Calculated properties

Calculations on Li on Zn's site next to a vacancy of O in InGaZnO4 (P2/m) (Ga and Zn ordered in rows, charge +1, on the O site with 1 Zn at 1.98 Å and 3 In at 2.15 to 2.17 Å, atom: In with 5 O at 2.10 to 2.21 Å, 2.4 Å from the defect) with HSE06 ΔSCF on r²SCAN geometries (remark: such values missed their lab check, which had only other elements) yield a core-level In 3d binding-energy shift (relative to the same site in the perfect crystal) of 0.78 eV and a core-level In 3d binding-energy shift (relative to the mean over In's sites in the perfect crystal) of 0.75 eV.
With r2SCAN, we obtain for F_i in a-In-Ga-Zn-O (In:Ga:Zn = 4:1:1) (fluoride site at q = -1, F–In bond lengths 2.08, 2.15 and 2.26 Å, E_F at the CBM, referenced to ½F2) (remark: a learned potential made the glass; not checked against measurements; one site in one model) a formation energy (charge -1) of -2.78 eV.
Calculations on Y5Ru2 (C2/c) (crystal structure from r²SCAN, cell edges b, c, a in order of increasing length) with PBEsol + Boltzmann transport with a constant mean free path (remark: the same calculation in r2SCAN missed its lab check) yield an ordinary weak-field Hall coefficient at 295 K (negative if electron-like) (averaged over directions) of -6.36 ×10⁻¹⁰ m³/C.
Calculations on the reaction Ru(chd)* → Ru* + chd* on Al-terminated RuAl(100) precovered with 9.3 Al per nm² (1.07 nm² cell, chd: 1,3-cyclohexadiene) with rev-vdW-DF2 (remark: this method puts whole depositions too far uphill) yield a reaction energy (each species adsorbed separately) of 0.78 eV.